First-principles data

compound  symmetry  theory  remark  result
Sc<sub>4</sub>Mg<sub>5</sub>Ni<sub>2</sub>  P2/m  DFT-r2SCAN  -  resistivity times mean free path along worst axis 21.4 ×10⁻¹⁶ Ω m²
Tl2Cd(TeO3)2  C2/m  r2SCAN+rVV10  -  calculated least direct gap with spin-orbit coupling 2.11 eV
Zr<sub>5</sub>CuPb<sub>3</sub>  P6<sub>3</sub>/mcm  DFT-r2SCAN  -  electrons per atom (filled shells, Zr 4d) 3.1; band centre from the Fermi level (filled shells, Zr 4d) -1.58 eV; electrons per atom (filled shells, Cu 3d) 9.6; band centre from the Fermi level (filled shells, Cu 3d) -3.35 eV; electrons per atom (filled shells, Pb 6s) 1.4; band centre from the Fermi level (filled shells, Pb 6s) -9.15 eV
Ca<sub>2</sub>ScRh<sub>5</sub>Ge<sub>2</sub>  P4/mbm  DFT-r2SCAN  -  resistivity times mean free path along worst axis 36.6 ×10⁻¹⁶ Ω m²
PtAuF<sub>6</sub>  P-1  DFT-r2SCAN  -  net magnetic moment 0.12 μB per atom
K<sub>2</sub>SnP<sub>2</sub>O<sub>7</sub>  P2<sub>1</sub>/c  DFT-r2SCAN  -  elastic constant (C11) 75.9 GPa; elastic constant (C12) 15.6 GPa; elastic constant (C13) 22.0 GPa; elastic constant (C22) 49.1 GPa; elastic constant (C23) 18.0 GPa; elastic constant (C33) 60.1 GPa
BaZn<sub>2</sub>Si<sub>2</sub>  I4/mmm  DFT-r2SCAN  -  elastic constant (C11) 121 GPa; elastic constant (C12) 36.8 GPa; elastic constant (C13) 43.2 GPa; elastic constant (C33) 122 GPa; elastic constant (C44) 61.5 GPa; elastic constant (C66) 52.0 GPa
calcium ferrate(IV)  Imma  r2SCAN+U  -  electrons per atom (filled shells, Fe 3d) 5.6; band centre from the Fermi level (filled shells, Fe 3d) -6.19 eV; electrons per atom (filled shells, O 2p) 5.1; band centre from the Fermi level (filled shells, O 2p) -2.90 eV
NbNi6Cu5  P2/m  DFT-r2SCAN  -  permittivity at 633 nm (ε1) -12; permittivity at 633 nm (ε2) 27
Dy4CoCd  F-43m  DFT-r2SCAN  -  states at the Fermi level per eV per atom of its element (Dy 5d) 0.79; states at the Fermi level per eV per atom of its element (Co 3d) 0.34; states at the Fermi level per eV per atom of its element (Cd 4d) 0.014
SrMn(PO4)2  P-1  r2SCAN+U  -  hole mass (at 2° from a) 1.6 m_e; hole mass (at 10° from c) 29 m_e
LiLuSe<sub>2</sub>  R-3m  r2SCAN shifted to the HSE06 gap  -  refractive index at long wavelengths 2.46; electronic permittivity 6.06; refractive index at 589 nm 2.61; birefringence at long wavelengths 0.109; birefringence at 589 nm 0.148; onset of direct absorption at 1 per μm 3.88 eV
CaZn<sub>6</sub>Al  P4/mmm  DFT-r2SCAN  metallic, and in good metals electrons carry most of the heat  bulk over shear modulus 2.86; longitudinal sound speed 4.24 km/s; transverse sound speed 2.07 km/s; mean sound speed 2.33 km/s; Debye temperature 264 K; minimum lattice thermal conductivity 0.68 W/(m K)
Cu<sub>3</sub>Ga<sub>2</sub>(SeO<sub>3</sub>)<sub>6</sub>  P2<sub>1</sub>/c  r2SCAN+U  -  electrons per atom (filled shells, Cu 3d) 9.2; band centre from the valence band top (filled shells, Cu 3d) -3.42 eV; electrons per atom (filled shells, Ga 4s) 0.5; band centre from the valence band top (filled shells, Ga 4s) -6.76 eV; electrons per atom (filled shells, Ga 4p) 0.8; band centre from the valence band top (filled shells, Ga 4p) -4.74 eV
NaLa<sub>4</sub>Se<sub>5</sub>  I4/m  r2SCAN+rVV10  -  unscreened plasma energy of free electrons 3.78 eV; least unscreened plasma energy over polarisations 3.30 eV; lowest plasmon 1.70 eV; width of clear window above plasmon 0.09 eV; sunlight absorbed by an opaque piece 59 %; daylight through a 10 nm film 73 %
Ce2Ru2In3  Pnma  DFT-r2SCAN  -  states at the Fermi level per eV per atom of its element (Ce 5d) 0.37; states at the Fermi level per eV per atom of its element (Ce 4f) 0.36; states at the Fermi level per eV per atom of its element (Ru 4d) 0.39; states at the Fermi level per eV per atom of its element (In 5s) 0.027; states at the Fermi level per eV per atom of its element (In 5p) 0.28
AcSeI  P4/nmm  r2SCAN+rVV10  -  distance to the next valence band 0.00 eV
Sc<sub>3</sub>InP  Pm-3m  DFT-r2SCAN  -  states at the Fermi level per eV per atom of its element (Sc 3d) 0.66; states at the Fermi level per eV per atom of its element (In 5s) 0.00; states at the Fermi level per eV per atom of its element (In 5p) 0.006; states at the Fermi level per eV per atom of its element (P 3p) 0.038
Cr<sub>3</sub>P  Pm-3n  DFT-r2SCAN  -  states at the Fermi level per eV per atom of its element (Cr 3d) 0.79; states at the Fermi level per eV per atom of its element (P 3p) 0.083
Rb<sub>3</sub>KNa<sub>2</sub>Bi<sub>2</sub>  P3m1  r2SCAN+rVV10  -  formation energy -0.51 eV per atom
Sr<sub>6</sub>TiRu<sub>2</sub>O<sub>12</sub>  C2/m  DFT-r2SCAN  -  bulk over shear modulus 1.81; longitudinal sound speed 6.64 km/s; transverse sound speed 3.75 km/s; mean sound speed 4.17 km/s; Debye temperature 519 K; minimum lattice thermal conductivity 1.4 W/(m K)
K2Pt(CN)4I2  P21/c  DFT-r2SCAN  -  mean Bader basin volume (K) 21.7 Å³; mean Bader basin volume (Pt) 15.7 Å³; mean Bader basin volume (C) 10.4 Å³; mean Bader basin volume (N) 22.6 Å³; mean Bader basin volume (I) 47.7 Å³
C<sub>9</sub>H<sub>21</sub>CuIN<sub>3</sub>  P-1  r2SCAN+rVV10 shifted to the HSE06 gap  -  refractive index at 589 nm (at 14° from c) 1.69; refractive index at 589 nm (at 21° from a) 1.70; refractive index at 589 nm (at 43° from b) 1.78
Ni<sub>9</sub>GaSi<sub>2</sub>  P4/mmm  DFT-r2SCAN  -  resistivity times mean free path along worst axis 24.6 ×10⁻¹⁶ Ω m²; spin polarisation of current 4 %